Calculated properties

When the (001) surface of Zr$_{12}$Si$_8$SeS$_3$ (Pmm2, orthorhombic) is calculated with BEEF-vdW, on RPBE's structures, the BEEF-vdW oxygen adsorption energy E$_{ads}$ is -0.54 eV.
When the (0001) surface of CoNi (R$\bar{3}$m, rhombohedral) (slab: large) is calculated with BEEF-vdW, on RPBE's structures, the BEEF-vdW oxygen adsorption energy E$_{ads}$ is 0.26 eV.
We ran BEEF-vdW, on RPBE's structures on the (0001) surface of D019 WIr$_3$ (slab: large) and found that its BEEF-vdW oxygen adsorption energy E$_{ads}$ is -0.89 eV, its CO adsorption energy (BEEF-vdW) is -1.66 eV and its BEEF-vdW adsorption energy of O relative to that of CO is 0.77 eV.
When the (001) surface of Zr$_3$Si$_2$S (Pmmn, orthorhombic) (slab: large) is calculated with BEEF-vdW, on RPBE's structures, the BEEF-vdW oxygen adsorption energy E$_{ads}$ is -0.54 eV.
We ran BEEF-vdW, on RPBE's structures on the (001) surface of CsRuIr$_2$As$_3$ (F222, orthorhombic) (slab: large) (remark: relaxed again to a volume 8% larger than its try's) and found that its BEEF-vdW oxygen adsorption energy E$_{ads}$ is 0.30 eV, its H$_2$O adsorption energy (BEEF-vdW) is -0.58 eV and its BEEF-vdW adsorption energy of O relative to that of H$_2$O is 0.89 eV.
When the (10$\bar{1}$0) surface of Pd$_3$Pt$_3$BeSb$_2$ (P$\bar{6}$2m, hexagonal) (slab: large) is calculated with BEEF-vdW, on RPBE's structures (remark: relaxed again to a volume 9% larger than its try's), the BEEF-vdW oxygen adsorption energy E$_{ads}$ is 1.50 eV, the OH adsorption energy (BEEF-vdW) is 0.42 eV and the BEEF-vdW adsorption energy of O relative to that of OH is 1.08 eV.
We ran BEEF-vdW, on RPBE's structures on the (100) surface of Ti2Ir3O10 (Cmmm) (slab: large) and found that its BEEF-vdW oxygen adsorption energy E$_{ads}$ is 3.14 eV, its OOH adsorption energy (BEEF-vdW) is 3.72 eV and its BEEF-vdW adsorption energy of O relative to that of OOH is -0.58 eV.
When the (001) surface of La$_2$SnSb$_2$Te$_3$ (P4/nmm, tetragonal) (slab: large) is calculated with BEEF-vdW, on RPBE's structures (remark: relaxed again to a volume 9% larger than its try's), the BEEF-vdW oxygen adsorption energy E$_{ads}$ is 0.54 eV.